DFT results

At the HSE06 level, ScCN2F (#127) shows a theoretical band-gap energy of 4.59 eV.
According to DD-r2SCANH with spin-orbit coupling, α-HfNI has a theoretical band-gap energy of 3.02 eV.